r2SCAN+rVV10 run on m-ZrO2 (-111) slab in vacuum (P21/c, 6 cation layers), with 2 H2O taken up on each face, doped with 2 La for Zr and 1 O vacancy per 44 Å² cell, dopants in the outermost cation layer (remark: not checked against measurements; includes a lasting rearrangement of the host) finished: solution energy E_sol of La from hexagonal La2O3, with release of monoclinic ZrO2 = -0.207 eV per La